Simulation summary

r²SCAN+rVV10 gives Fr3NaPt2Sb4 (Amm2) a net spin moment of 0.00 μB/atom.

r²SCAN gives Ba3Sc2Ir2O12 (Pn-3m, no. 224) a net spin moment of 0.00 μB/atom.

r²SCAN+rVV10 predicts that ZrNbS3 (P1, no. 1) has a net spin moment of 0.00 μB/atom.

HSE06 predicts that Ca2Fe6O11 (R-3m, no. 166) has a net spin moment of 0.00 μB/atom.

r²SCAN+rVV10 gives V3Se4 (C2/m, no. 12) a net spin moment of 0.00 μB/atom.

r²SCAN predicts that Lu2ZnO4 (Pmc2_1, no. 26) has a net spin moment of 0.00 μB/atom.

r²SCAN+rVV10 gives Ca3GeS (Cmcm, no. 63) a net spin moment of 0.00 μB/atom.

r²SCAN+rVV10 predicts that Mg2O(CN2) (P6_3/mmc, no. 194) has a net spin moment of 0.00 μB/atom.

r²SCAN gives Li5BO4 (Pbca, no. 61) a net spin moment of 0.00 μB/atom.

r²SCAN+U+rVV10 gives K4LiFe3Cl14 (C2/m, no. 12) a net spin moment of 0.00 μB/atom.

r²SCAN+rVV10 predicts that La2NiSnS6 (P2_1/m, no. 11) (remark: the magnetic order is undecided) has a net spin moment of 0.18 μB/atom.

optB86b-vdW gives CO2 (P4_2/mnm, no. 136) a net spin moment of 0.00 μB/atom.

revTPSS predicts that Ta2Ru3 (Pnma, no. 62) has a net spin moment of 0.00 μB/atom.

r²SCAN+U gives CuMgCoO3 (P4/nmm) a net spin moment of 0.33 μB/atom.

r²SCAN predicts that GaPO4 (P2_1, no. 4) has a net spin moment of 0.00 μB/atom.

r²SCAN gives CoZn2In (Pnma) a net spin moment of 0.00 μB/atom.